Zr6Al2P (space group #189) was studied in r2SCAN, where its DOS within ~0.4 eV of E_F equals 0.918 states/eV per atom.
Fe5AgGe2 (space group #115) (mid pair) was studied in optB86b-vdW, where its DOS within ~0.4 eV of E_F equals 0.792 states/eV per atom, its spin polarization ratio near the Fermi energy equals -25.75 %, its net spin magnetic moment per cell equals 21.31 μB and its largest local magnetic moment (spin contribution) equals 2.520 μB.
Within optB88-vdW, BaRh3Ge2 (space group #74) is found to have a DOS within ~0.4 eV of E_F of 0.417 states/eV per atom.
Neutral C at an interstitial site in Y4PdS2 (space group #63) (28-atom supercell) was studied in PBEsol (remark: doubtful: it relaxed to a cell whose proportions differ from the given one's by over 8%), where its DOS within ~0.4 eV of E_F equals 0.624 states/eV per atom.
A vanadium substitutional on Ru in RuN2 (ruthenium dinitride) (space group #58) (1 of 8 replaced) was studied in PBEsol, where its DOS within ~0.4 eV of E_F equals 0.530 states/eV per atom, its spin polarization ratio near the Fermi energy equals 10.68 %, its net spin magnetic moment per cell equals 0.541 μB and its largest local magnetic moment (spin contribution) equals 0.570 μB.
Within GAM, a neutral Pt vacancy (site 4 of 4) in Ta2Pt9Ni (space group #123) (24-atom supercell) is found to have a DOS within ~0.4 eV of E_F of 0.768 states/eV per atom, a spin polarization ratio near the Fermi energy of -40.52 %, a net spin magnetic moment per cell of 2.292 μB and a largest local magnetic moment (spin contribution) of 0.778 μB.
A Be substitutional on Sn in IrSn2 (space group #225) (12.5% Be doping) was studied in HISS+SOC, where its DOS within ~0.4 eV of E_F equals 0.366 states/eV per atom.
ZrNiB4 (space group #65) was studied in WC, where its DOS within ~0.4 eV of E_F equals 0.310 states/eV per atom.
Within HISS, a Bi substitutional on Si (site 1 of 3) in PtNi2Si3 (space group #160) (1 of 12 replaced) is found to have a DOS within ~0.4 eV of E_F of 0.278 states/eV per atom.
A neutral O vacancy (site 1 of 8) in HfNb2TiO8 (space group Pm) (24-atom cell) was studied in PBEsol (remark: doubtful: the average over energy may be far from the value at the Fermi level itself, and can even change the other way), where its DOS within ~0.4 eV of E_F equals 0.365 states/eV per atom.
A Ti substitutional on Mo in Mo2Ga2C (space group #194) (1 of 16 replaced) was studied in r2SCAN, where its DOS within ~0.4 eV of E_F equals 0.422 states/eV per atom.
Within r2SCAN, a neutral O vacancy (6-fold site) in Sr2NiTaO6 (space group #87) (40-atom supercell) is found to have a DOS within ~0.4 eV of E_F of 0.125 states/eV per atom, a spin polarization ratio near the Fermi energy of 78.11 %, a net spin magnetic moment per cell of 6 μB and a largest local magnetic moment (spin contribution) of 1.409 μB.
Within r2SCAN, a neutral Rh-on-Ga antisite in Sc2Rh4ZnGa (space group #123) (32-atom supercell) is found to have a DOS within ~0.4 eV of E_F of 0.485 states/eV per atom.
Neutral N at an interstitial site in Ca3IrSn3 (space group #2) (28-atom supercell) was studied in HSEsol, where its DOS within ~0.4 eV of E_F equals 0.340 states/eV per atom.
Within LDA, a Ga substitutional on Al (6-fold site) in Pt2Al3 (space group #164) (1 of 27 replaced) is found to have a DOS within ~0.4 eV of E_F of 0.195 states/eV per atom.
Within HSE06, a neutral Mo vacancy (next to 5 Al and 9 Mo) in Mo4Al3 (space group #139) (35-atom supercell) is found to have a DOS within ~0.4 eV of E_F of 0.350 states/eV per atom.
TiNb2Pt (space group #131) was studied in AM05, where its DOS within ~0.4 eV of E_F equals 0.905 states/eV per atom.
Sc2ZrS3 (space group #194) was studied in r2SCAN, where its DOS within ~0.4 eV of E_F equals 0.441 states/eV per atom.
A N substitutional on C in Ta3ZnC2 (space group #194) (1 of 16 replaced) was studied in r2SCAN+SOC, where its DOS within ~0.4 eV of E_F equals 0.387 states/eV per atom.
A neutral vanadium-on-Ta antisite (site 1 of 2) in Ta2NbV2N5 (space group #156) (40-atom supercell) was studied in HSE06, where its DOS within ~0.4 eV of E_F equals 0.051 states/eV per atom.
Within r2SCAN, a Hg substitutional on Ga in Mg5GaSn (space group #123) (1 of 8 replaced) (remark: doubtful) is found to have a DOS within ~0.4 eV of E_F of 0.250 states/eV per atom.
Within HSE06, Ir3Co4 (space group #2) is found to have a DOS within ~0.4 eV of E_F of 0.532 states/eV per atom.
Within LDA, a neutral Zn-on-Zr antisite in ScZrZn2 (space group #123) (32-atom supercell) is found to have a DOS within ~0.4 eV of E_F of 0.803 states/eV per atom.
Ni substituting for Cu in Sc4ZrCu (space group P4/mmm) (1 in 4) was studied in PBEsol, where its DOS within ~0.4 eV of E_F equals 1.315 states/eV per atom.